[DFT-PBE] orthorhombic NiCu [No. 51] (remark: doubtful: it includes the strain energy of another functional's geometry): energy relative to the P-6m2 ordering = 28.58 meV/atom
[GFN1-xTB (tight binding)] trigonal WSSe [No. 164], P-3m1 order with 0% unlike pairs: energy relative to the P-6m2 ordering = -1.334 meV/atom
[DFT (r2SCAN)] hexagonal MoSeTe [No. 186] (remark: doubtful: it includes the strain energy of another functional's geometry): energy relative to the P-6m2 ordering = -6.929 meV/atom
[MACE-MPA-0 (machine-learned potential)] orthorhombic AgRu [No. 59]: energy relative to the P-6m2 ordering = -71.51 meV/atom
[LAK] ScTaInC [P3m1], P3m1 order with 17% unlike pairs (remark: doubtful: it includes the strain energy of another functional's geometry): energy relative to the P-6m2 ordering = 41.72 meV/atom
[DFT (r2SCAN)] trigonal Ni4SeTe3 [No. 164], P-3m1 order with 50% unlike pairs (remark: doubtful: it includes the strain energy of another functional's geometry): energy relative to the P-6m2 ordering = -0.828 meV/atom
[DFT-PBE] orthorhombic HfZrN2 [No. 51] (remark: doubtful: it includes the strain energy of another functional's geometry): energy relative to the P-6m2 ordering = 1.724 meV/atom
[WC] hexagonal HfZr2N3 [No. 194] (remark: doubtful: it includes the strain energy of another functional's geometry): energy relative to the P-6m2 ordering = -0.135 meV/atom
[rigid-ion Morse (force field)] trigonal Mg3ZnO4 [No. 164], P-3m1 order with 50% unlike pairs: energy relative to the P-6m2 ordering = -0.011 meV/atom
[PW91] trigonal HfZr3N4 [No. 164], P-3m1 order with 12% unlike pairs (remark: doubtful: it includes the strain energy of another functional's geometry): energy relative to the P-6m2 ordering = 0.678 meV/atom
[PET-MAD-S 1.6 (machine-learned potential)] beta-LiPb [Pm-3m]: energy relative to the P-6m2 ordering = -59.57 meV/atom
[SevenNet-0 (machine-learned potential)] trigonal GeHfO4 [No. 164], P3m1 order with 25% unlike pairs: energy relative to the P-6m2 ordering = 106.0 meV/atom
[DFT (r2SCAN)] orthorhombic HfVN2 [No. 40] (remark: doubtful: it includes the strain energy of another functional's geometry): energy relative to the P-6m2 ordering = -90.16 meV/atom
[MACE-MPA-0+D3(BJ) (machine-learned potential)] trigonal Ga2SeS [No. 156]: energy relative to the P-6m2 ordering = 0.155 meV/atom
[RPBE] hexagonal HfMo2N3 [No. 194] (remark: doubtful: it includes the strain energy of another functional's geometry): energy relative to the P-6m2 ordering = -16.96 meV/atom